Crystal; Space group; System; Method; Result; expt.
rutile titanium(IV) oxide; P4_2/mnm; -; an optimally tuned hybrid (PBE-based); "calculated excess of the least direct gap over the band gap, by the optimally tuned hybrid 0.00 eV; tuned share of exact exchange at short range 19.9 %; spread of the Wannier function that it's tuned on 1.16 Å²"; -
CsHgSb; P-6m2; -; HSEsol; volume 39.1 Å³/atom; -
Lu3O4Cl; Cm; -; r2SCAN; volume 14.9 Å³/atom; -
ZnNiMnO4; Imma; -; r2SCAN; "largest atomic moment 2.49 μB; magnetisation 0.17 T; lead of parallel spins over the best other order -55 meV per magnetic atom"; ZnNiMnO4 (spinel, Fd-3m): saturation moment per atom = 0.124 μB
BaSrCrF6; Pmmm; -; HSE06; "largest atomic moment 2.91 μB; magnetisation 0.00 T; lead of parallel spins over the best other order -29 meV per magnetic atom"; -
Pb3Bi2Te6; R-3m; anion: Te; rev-vdW-DF2; energy of hydrolysis to H2Te 0.87 eV per H₂O; -
Nb6AlSn; Pm-3; -; PBE; bulk modulus 159 GPa; -
Fe7TiO12; R3m; -; r2SCAN+U; energy of formation -1.88 eV/atom; -